{"formula": "alpha-PbO2-type tin dioxide", "sg": "Pbcn, orthorhombic", "xc": "TPSS", "remark": "doubtful: it includes the strain energy of another functional's geometry", "formation energy [eV per atom]": -1.7, "measured": "SnO2 (cassiterite, P42/mnm): formation enthalpy = -581 kJ/mol (298 K)"}
{"formula": "K2NiBr5", "sg": "I4mm, tetragonal", "case": "Se replacing Br (Se_Br) (5-fold site), site fraction 1/20", "xc": "PBEsol", "remark": "doubtful", "calculated widest gap near the Fermi level [eV]": 0.211}
{"formula": "CuGe2As3", "sg": "Imm2, orthorhombic", "xc": "r2SCAN", "volume [Å³ per atom]": 22}
{"formula": "MnSe2O5(001) surface", "sg": "C2/c, monoclinic", "case": "t_film = 7.6 Å", "xc": "HISS", "ionization energy [eV]": 6.9}